formula, case, method, remark, result
bare m-HfO₂(001) surface, "etch step *HfF2 + HF(g) → *HfF2-F + H (on 1 O) (HF splitting its H-F bond; once the site has reacted with 2 HF), lateral cell area of 1.06 nm²", r2SCAN+rVV10, "the product is barely a minimum; the surface is metastable, as it has a lower form", length of the new Hf-F bond in the product 2.22 Å
a-Al₂O₃ surface covered with fluorine at 7.2 atoms/nm², "reaction HfCl4 → HfCl3* + Cl*, lateral cell area: 1.11 nm²", r2SCAN+rVV10, one patch of a glass that a learned potential made; the slab has a lower form, length of the new Hf-F bond in the product 2.22 Å; length of the new Cl-Al bond in the product 2.26 Å